Simulation summary

Crystal & Space group & Case & Method & Remark & Result \\
\hline
4H-SiC & #186 & O-for-C substitution neighboring a B-for-Si substitution, 4H polytype, charge 0, spin 1/2, on the hexagonal site of C and the quasi-cubic site of Si, about Cs symmetry, nucleus: B with 3 C at 1.65 Å, part of the defect and with the most spin & DFT-HSE06 & in a test radical the isotropic part was over 25% off the all-electron value & isotropic component of the boron-11 hyperfine interaction 34.1 MHz; axial part b of the boron-11 hyperfine tensor (where A∥ = a + 2b) 17.7 MHz \\
c-BN & - & interstitial N, charge 0, spin 1/2, about D2 symmetry, nucleus: B with 4 N at 1.53 to 1.57 Å, 3.58 Å from the atom with the most spin, mean of 4 alike & DD-PBE0 on HSE06 geometries & - & isotropic component of the boron-11 hyperfine interaction 6.67 MHz; axial part b of the boron-11 hyperfine tensor (where A∥ = a + 2b) 1.14 MHz; ¹¹B quadrupolar coupling constant C_Q 0.20 MHz; Voronoi atomic spin population ρ 0.008 electrons \\
β-Si3N4 & P63/m & B on Si's site next to a vacancy of N, charge +1, spin 1/2, on the N site with 3 Si at a mean 1.73 Å, about Cs symmetry, nucleus: B with 3 N at 1.47 to 1.50 Å, part of the defect, 3.67 Å from the atom with the most spin & PBEsol on HSE06 geometries & this charge is never the stable one & isotropic component of the boron-11 hyperfine interaction -0.07 MHz; axial part b of the boron-11 hyperfine tensor (where A∥ = a + 2b) 0.62 MHz; ¹¹B quadrupolar coupling constant C_Q 3.09 MHz; Voronoi atomic spin population ρ 0.017 electrons \\
diamond cubic Si & Fd-3m & B on Si's site next to S on Si's site, charge 0, spin 1/2, about C3v symmetry, nucleus: B with 3 Si at 2.02 Å, part of the defect and with the most spin & r2SCAN on HSE06 geometries & probably depends on the cell's size; in a test radical the isotropic part was over 25% off the all-electron value & isotropic component of the boron-11 hyperfine interaction 53.2 MHz; axial part b of the boron-11 hyperfine tensor (where A∥ = a + 2b) 15.2 MHz \\
wurtzite GaN & P63mc & B on Ga's site next to a vacancy of Ga, charge -1, spin 1, about C1 symmetry, nucleus: B with 4 N at 1.60 to 1.66 Å, part of the defect, 1.6 Å from the atom with the most spin & DFT-HSE06 & in a test radical the isotropic part was over 25% off the all-electron value & isotropic component of the boron-11 hyperfine interaction -11.5 MHz; axial part b of the boron-11 hyperfine tensor (where A∥ = a + 2b) 1.41 MHz \\
quartz (SiO2) & #154 & Cu interstitial neighboring a B-for-Si substitution, charge +1, spin 1/2, about C1 symmetry, nucleus: B with 4 O at 1.39 to 1.59 Å and 1 Cu at 2.53 Å, part of the defect, 2.53 Å from the atom with the most spin & DFT-HSE06 & in a test radical the isotropic part was over 25% off the all-electron value & isotropic component of the boron-11 hyperfine interaction -2.50 MHz; axial part b of the boron-11 hyperfine tensor (where A∥ = a + 2b) 1.30 MHz \\